Simulation summary

Within r²SCAN+rVV10 with HSE06 band edges, lanthanum scandate (100) with a ruthenium aluminide (110) overlayer is found to have an electron Schottky barrier of 1.66 eV.

Within r²SCAN+rVV10 with HSE06 band edges, copper dialuminide (110) on top of boron arsenide (110) (remark: this method failed a lab check: a barrier's change between two metals on one substrate) is found to have an electron Schottky barrier of 1.55 eV and a hole Schottky barrier of 0.209 eV.

Within r²SCAN+rVV10, a Nb$_{3}$Pt(110)/rubidium tetrachlorozincate (010) junction (remark: this method failed a lab check: work of separation) is found to have a work of interfacial separation of 1.03 J/m^2.

a tantalum(110)/calcium metaborate (101) junction was studied in r²SCAN+rVV10 (remark: this method failed a lab check: work of separation), where its work of interfacial separation equals 1.22 J/m^2.

Within r²SCAN+rVV10 with HSE06 band edges, Fm-3m YN(100) on R-3m Th3N4(01-15) is found to have a valence-band offset (YN minus Th$_{3}$N$_{4}$) of -0.211 eV and a conduction-band offset (YN minus Th$_{3}$N$_{4}$) of -1.38 eV.

zinc oxide (10-10) covered by rhodium trifluoride (01-12) was studied in r²SCAN+rVV10 with HSE06 band edges, where its valence-band offset (RhF$_{3}$ minus ZnO) equals -0.413 eV and its conduction-band offset (RhF$_{3}$ minus ZnO) equals 0.268 eV.

cubic hafnium oxide (110) covered by barium magnesium fluoride (010) was studied in r²SCAN+rVV10 with HSE06 band edges, where its valence-band offset (BaMgF$_{4}$ minus HfO$_{2}$) equals -3.82 eV and its conduction-band offset (BaMgF$_{4}$ minus HfO$_{2}$) equals 0.209 eV.

gallium(III) selenide (010) covered by copper aluminum diselenide (110) was studied in r²SCAN+rVV10 with HSE06 band edges, where its valence-band offset (CuAlSe$_{2}$ minus Ga$_{2}$Se$_{3}$) equals 0.438 eV and its conduction-band offset (CuAlSe$_{2}$ minus Ga$_{2}$Se$_{3}$) equals 0.692 eV.

Within r²SCAN+rVV10 with HSE06 band edges, Cmcm ZrSi2(010) on Fm-3m CaS(100) (remark: this method failed a lab check: a barrier's change between two metals on one substrate) is found to have an electron Schottky barrier of 0.337 eV and a hole Schottky barrier of 3.06 eV.

Within r²SCAN+rVV10, a magnesium telluride (10-10)/MgAl$_{2}$C$_{2}$(0001) junction is found to have a work of interfacial separation of 0.657 J/m^2, a smallest cross-interface atomic separation of 2.25 Å and an interface dipole barrier of 1.42 eV.

a La$_{2}$BiO$_{2}$(101)/potassium auride oxide (110) junction was studied in r²SCAN+rVV10, where its smallest cross-interface atomic separation equals 2.20 Å and its interface dipole barrier equals 2.35 eV.

a BaMg$_{2}$P$_{2}$(0001)/SmSI(0001) junction was studied in r²SCAN+rVV10, where its work of interfacial separation equals 0.275 J/m^2, its smallest cross-interface atomic separation equals 3.08 Å and its interface dipole barrier equals 0.537 eV.